Calculated properties

| compound | system | functional | remark | overall reaction energy per removed atom [eV] |
|---|---|---|---|---|
| alpha-AlF₃ (01-12), 6-fold coordinated site | reaction Al* + 3 F* + THF(g) → Al vacancy + AlF3(THF)(g) at a top Al atom (originally bonded to 6 F), 1.92 nm² supercell | ωB97M-V//r2SCAN+rVV10 | not checked against measurements | 3.78 |